At the HSE06 level, orthorhombic YInO3 shows a magnetic moment of 0.0 Bohr magnetons per atom. At the r2SCAN+rVV10 level, Ba3Sr3Sb2N2 [P6_3/mmc, #194] shows a modulus of rigidity of 33 GPa and an E-modulus of 78 GPa. According to r²SCAN, the (1 0 1) alpha-Na2PtO3 surface [C2/c, #15] has a specific surface energy of 1.1 J m⁻². At the r²SCAN level, CrNi6Sn [P4/mmm, #123] shows a volume per atom of 12 Å³ per atom. According to r2SCAN+rVV10, Sc4TeS2 [R-3m, #166] has a bulk elastic modulus of 79 GPa. At the HSE06, on the structure from r2SCAN+rVV10, of the electrons alone, at long wavelengths level, Al5As3Se3 [Pmm2, #25] shows a HSE06-calculated refractive-index anisotropy Δn of 0.021 and a refractive index from the HSE06 hybrid functional of 2.568. According to HSE06, GaSbO3 [Pcca] has a calculated minimum direct energy gap of 2.71 eV, a calculated E_g (with SOC) of 2.70 eV, a mass per unit volume of 5.90 g cm⁻³ and an energy relative to the most stable decomposition products of 67 meV atom⁻¹. According to r2SCANh, La3SbN2 [Pmmn, #59] has a ΔH_f of -1.6 eV/atom. At the HSE06 level, Na3AlAs2 [Ibam, #72] (temperature: 300) shows a highest principal lattice thermal conductivity at 300 K from the Peierls–Boltzmann equation with the HSE06 hybrid functional of 1.32 W/(m K), an average isotopically pure lattice thermal conductivity at 300 K (BTE, HSE06) of 1.08 W/(m K), a four-phonon scattering fraction for heat-carrying phonons at 300 K (BTE, HSE06) of 21.0 %, a phonon mean-free-path at a normalised accumulated thermal conductivity of 0.5 at 300 K (Peierls–Boltzmann equation, HSE06) of 3.5 nm, a HSE06 lattice thermal conductivity in the a direction at 300 K from the phonon BTE of 0.98 W/(m K) and a HSE06 phonon thermal conductivity in the b direction at 300 K from Boltzmann transport theory of 0.95 W/(m K). According to r²SCAN, the (310) surface of Ni4Si [I4/m] (no spin) has an electron work function of 4.9 eV. According to r²SCAN, Sr2ZnO3 [C2/c, #15] has a bulk elastic modulus of 91 GPa. According to r²SCAN, KLa2NbO6 [C2/m, #12] has a mass per unit volume of 5.32 g cm⁻³, an energy relative to the most stable decomposition products of -32 meV atom⁻¹ and a cohesive energy of 6.51 eV/atom. According to r²SCAN, Nb2Te [C2/m, #12] has a calculated band gap E_g of 0.0 eV. According to r2SCAN+rVV10, the (1 5 1) YHg2Te surface [Cmcm, #63] has an electron work function of 3.4 eV. According to HSE06, Al2SbAs [P-4m2, #115] has a calculated band gap E_g of 1.3 eV. At the r²SCAN level, the (0 0 1) Ti2Ni3P3 surface [Pnma, #62] (ISPIN = 1) shows an electron work function of 4.6 eV.